- tetragonal VW (101) in P4/nmm, slab thickness = 8.2 Å: r2SCAN+SOC average DOS within approximately ±0.2 eV of the Fermi level 0.757 states/eV per atom
- tetragonal Ta3Mo2 in I4/mmm: DFT (r2SCAN) average DOS within approximately ±0.2 eV of the Fermi level 0.849 states/eV per atom
- trigonal Mo2CoNi2Si4 (10-10) in P-3m1, slab thickness = 9.8 Å: DFT (r2SCAN) average DOS within approximately ±0.2 eV of the Fermi level 0.645 states/eV per atom
- Ti in P6/mmm, (10-11) surface, 15.9 Å film: hybrid DFT (HSE06) average DOS within approximately ±0.2 eV of the Fermi level 0.617 states/eV per atom